Calculated properties

When ordered InP0.25As0.5Sb0.25 [P-4m2] is calculated with HSE06, the elastic constant C13 is 43.29 GPa, the elastic constant C33 is 81.26 GPa, the elastic constant C44 is 37.17 GPa, the Poisson's ratio (Hill average) is 0.281, the Vickers hardness (empirical estimate) is 4.379 GPa and the longitudinal speed of sound in a polycrystal is 4.196 km/s.
When S3SiZn [R-3] is calculated with LDA (remark: doubtful: it relaxed to a cell whose proportions differ from the given one's by over 8%), the elastic constant C13 is 46.84 GPa, the elastic constant C33 is 150.2 GPa, the elastic constant C44 is 12.49 GPa and the Poisson's ratio (Hill average) is 0.374.
We ran HSE06 on LaS2Y [P4/mmm] and found that its elastic constant C13 is 26.83 GPa, its elastic constant C33 is 224.1 GPa, its elastic constant C44 is 24.71 GPa, its Poisson's ratio (Hill average) is 0.291, its longitudinal speed of sound in a polycrystal is 5.393 km/s and its transverse speed of sound in a polycrystal is 2.927 km/s.
When AlGa3In2P6 [P-4m2] is calculated with SG4, the elastic constant C13 is 60.78 GPa, the elastic constant C33 is 118.5 GPa, the elastic constant C44 is 53.92 GPa, the Poisson's ratio (Hill average) is 0.276, the Vickers hardness (empirical estimate) is 6.340 GPa and the longitudinal speed of sound in a polycrystal is 5.713 km/s.
When SrPdIn [P-6m2] is calculated with PBEsol, the elastic constant C13 is 33.05 GPa, the elastic constant C33 is 41.15 GPa, the elastic constant C44 is 20.83 GPa, the Drude plasma energy (mean over directions) is 5.353 eV, the Drude plasma energy (in the basal plane) is 5.805 eV and the Drude plasma energy (along c) is 4.308 eV.
When MgAu2Al [P4/mmm] is calculated with PBEsol, the elastic constant C13 is 96.20 GPa, the elastic constant C33 is 132.4 GPa, the elastic constant C44 is 53.51 GPa, the Drude plasma energy (mean over directions) is 7.995 eV, the Drude plasma energy (in the basal plane) is 8.472 eV and the Drude plasma energy (along c) is 6.942 eV.
We ran PBEsol on Ti2MoAu [P4/mmm] and found that its elastic constant C13 is 125.2 GPa, its elastic constant C33 is 256.4 GPa, its elastic constant C44 is 34.94 GPa, its Drude plasma energy (mean over directions) is 4.398 eV, its Drude plasma energy (in the basal plane) is 4.476 eV and its Drude plasma energy (along c) is 4.238 eV.
We ran HSE06 on In2NbZn [P4/mmm] and found that its elastic constant C13 is 85.62 GPa, its elastic constant C33 is 160.0 GPa, its elastic constant C44 is 60.96 GPa, its Poisson's ratio (Hill average) is 0.298, its longitudinal speed of sound in a polycrystal is 4.520 km/s and its transverse speed of sound in a polycrystal is 2.422 km/s.
When MoNiAu2 [P4mm] is calculated with PBEsol, the elastic constant C13 is 170.0 GPa, the elastic constant C33 is 255.7 GPa, the elastic constant C44 is 64.63 GPa, the Drude plasma energy (mean over directions) is 5.212 eV, the Drude plasma energy (in the basal plane) is 5.525 eV and the Drude plasma energy (along c) is 4.519 eV.
When ScAlN2 [R-3m] is calculated with PBEsol, the elastic constant C13 is 91.73 GPa, the elastic constant C33 is 525.6 GPa, the elastic constant C44 is 156.7 GPa, the Poisson's ratio (Hill average) is 0.210, the longitudinal speed of sound in a polycrystal is 10.34 km/s and the transverse speed of sound in a polycrystal is 6.261 km/s.
When Nb3Co2In3 [P-62m] is calculated with PBEsol, the elastic constant C13 is 121.6 GPa, the elastic constant C33 is 212.4 GPa, the elastic constant C44 is 83.54 GPa, the largest spin moment on one atom is 0.787 μB, the Poisson's ratio (Hill average) is 0.301 and the longitudinal speed of sound in a polycrystal is 5.265 km/s.
We ran LDA+SOC on ordered Na0.5Li0.5TaS2 [P-3m1] and found that its elastic constant C13 is 46.47 GPa, its elastic constant C33 is 149.5 GPa, its elastic constant C44 is 53.47 GPa, its Poisson's ratio (Hill average) is 0.225, its longitudinal speed of sound in a polycrystal is 5.141 km/s and its transverse speed of sound in a polycrystal is 3.062 km/s.
We ran PBEsol on ordered ZnSe0.75Te0.25 [P3m1] and found that its elastic constant C13 is 34.72 GPa, its elastic constant C33 is 116.7 GPa, its elastic constant C44 is 21.94 GPa, its Poisson's ratio (Hill average) is 0.307, its longitudinal speed of sound in a polycrystal is 4.173 km/s and its transverse speed of sound in a polycrystal is 2.203 km/s.
We ran LDA on AlNbPt2 [P4/mmm] and found that its elastic constant C13 is 220.4 GPa, its elastic constant C33 is 307.4 GPa, its elastic constant C44 is 139.2 GPa, its Poisson's ratio (Hill average) is 0.342, its longitudinal speed of sound in a polycrystal is 4.983 km/s and its transverse speed of sound in a polycrystal is 2.444 km/s.
We ran PBEsol on Ba2Ga [I4/mmm] and found that its elastic constant C13 is 8.43 GPa, its elastic constant C33 is 18.85 GPa, its elastic constant C44 is 10.14 GPa, its Drude plasma energy (mean over directions) is 3.558 eV, its Drude plasma energy (in the basal plane) is 4.055 eV and its resistivity times mean free path, ρλ (mean over directions) is 22.05 10⁻¹⁶ Ω m².
We ran PBEsol on In2MgTe4 [I4/m] and found that its elastic constant C13 is 9.99 GPa, its elastic constant C33 is 54.48 GPa, its elastic constant C44 is 10.95 GPa, its Poisson's ratio (Hill average) is 0.234, its longitudinal speed of sound in a polycrystal is 2.518 km/s and its transverse speed of sound in a polycrystal is 1.484 km/s.
We ran PBEsol on AlHfZr2 [I4/mmm] and found that its elastic constant C13 is 75.05 GPa, its elastic constant C33 is 157.3 GPa, its elastic constant C44 is 72.33 GPa, its Drude plasma energy (mean over directions) is 3.992 eV, its Drude plasma energy (in the basal plane) is 4.431 eV and its Drude plasma energy (along c) is 2.921 eV.
We ran PBEsol on Ag2Al3Co [P4/mmm] and found that its elastic constant C13 is 112.4 GPa, its elastic constant C33 is 141.0 GPa, its elastic constant C44 is 69.61 GPa, its largest spin moment on one atom is 0.591 μB, its Poisson's ratio (Hill average) is 0.323 and its longitudinal speed of sound in a polycrystal is 5.383 km/s.
We ran PBEsol on Sc2SnC [R-3m] and found that its elastic constant C13 is 43.24 GPa, its elastic constant C33 is 193.4 GPa, its elastic constant C44 is 53.21 GPa, its Drude plasma energy (mean over directions) is 4.686 eV, its resistivity times mean free path, ρλ (mean over directions) is 16.44 10⁻¹⁶ Ω m² and its resistivity times mean free path, ρλ (in the basal plane) is 12.47 10⁻¹⁶ Ω m².
We ran HSE06 on AgBa2CuSb2 [P-6m2] and found that its elastic constant C13 is 21.57 GPa, its elastic constant C33 is 60.23 GPa, its elastic constant C44 is 26.85 GPa, its Poisson's ratio (Hill average) is 0.221, its longitudinal speed of sound in a polycrystal is 3.655 km/s and its transverse speed of sound in a polycrystal is 2.188 km/s.
We ran HSE06 on GaNiTi [I4mm] and found that its elastic constant C13 is 132.3 GPa, its elastic constant C33 is 208.6 GPa, its elastic constant C44 is 78.71 GPa, its Poisson's ratio (Hill average) is 0.316, its longitudinal speed of sound in a polycrystal is 5.811 km/s and its transverse speed of sound in a polycrystal is 3.016 km/s.
We ran PBEsol on CuTi2W [P4/mmm] and found that its elastic constant C13 is 115.5 GPa, its elastic constant C33 is 222.0 GPa, its elastic constant C44 is 66.08 GPa, its Poisson's ratio (Hill average) is 0.336, its longitudinal speed of sound in a polycrystal is 5.037 km/s and its transverse speed of sound in a polycrystal is 2.502 km/s.
When ScSiTe3 [P-31m] is calculated with rVV10, the elastic constant C13 is 12.76 GPa, the elastic constant C33 is 33.50 GPa, the elastic constant C44 is 10.34 GPa and the Poisson's ratio (Hill average) is 0.252.
We ran PBEsol on HfLi2 [P6/mmm] and found that its elastic constant C13 is 18.97 GPa, its elastic constant C33 is 131.3 GPa, its elastic constant C44 is 24.17 GPa, its Drude plasma energy (mean over directions) is 4.092 eV, its Drude plasma energy (in the basal plane) is 3.575 eV and its Drude plasma energy (along c) is 4.967 eV.